DFT results

Crystal; Symmetry; System; Functional; Remark; Maximum zone-center phonon frequency (no LO-TO splitting) [cm-1]
CuAu-type IrNb; -; -; N12; without LO-TO splitting; 201
CdTiN2; R-3m; -; DFT-LDA; without LO-TO splitting; 628
Al₃Cl₄O₄V; Fmm2; -; MACE-MPA-0+D3(BJ) (machine-learned potential); without LO-TO splitting; 741
AlGa₂Ge₂IrSc₃; Amm2; -; DFT (PBEsol); without LO-TO splitting; 344
AsCuIn₂Se₂; I-4m2; -3% biaxial strain in the (001) plane; DFT (PBEsol); without LO-TO splitting; 231
Ba2HfSe4; I4/mmm; -; r2SCAN meta-GGA; without LO-TO splitting; 232
NbO-type NW; -; -; PET-OMAD-S (machine-learned potential); without LO-TO splitting; 627
anti-ThCr2Si2-type BiLa₂O₂; -; +0.8% biaxial strain in the (001) plane; r2SCAN meta-GGA; without LO-TO splitting; 421
ScTe; P63/mmc; at 1.5 GPa; HSE06 hybrid DFT; without LO-TO splitting; 234
CdZn4STe4; I-4; -; MACE-MPA-0 (machine-learned potential); without LO-TO splitting; 253
Al₄S₂Se₃; C2/m; on the lattice of In4Se3S2; DFT (PBEsol); without LO-TO splitting; 313
Al₅W; R32; +3.6% uniaxial strain along [1-100]; DFT (PBEsol); without LO-TO splitting; 403
Cu₂ScZr; P4mm; -; DFT (PBEsol); without LO-TO splitting; 232
AgSn₂; Fm-3m; +1.6% biaxial strain in the (111) plane; vdW-DF; without LO-TO splitting; 109
NbS₂Se₂W; P-6m2; -; HSE06+D3(BJ); without LO-TO splitting; 440
FeNb₂; P-3m1; -; DFT (PBEsol); without LO-TO splitting; 262